{"compound": "Sr10As2Se7", "space_group": "C2/m, no. 12", "method": "r2SCAN meta-GGA", "net spin moment [μB per atom]": 0.0}
{"compound": "La4YON4", "space_group": "I4/m", "system": "(001) surface", "method": "r2SCAN+rVV10", "electron work function [eV]": 1.9}
{"compound": "Nb4Pt2N3", "space_group": "P-3m1, no. 164", "method": "r2SCAN meta-GGA", "shear modulus μ [GPa]": 89, "Young's modulus (Y) [GPa]": 242}
{"compound": "Al5AsP4", "space_group": "Cmc21", "method": "HSEsol", "theoretical bandgap [eV]": 2.5}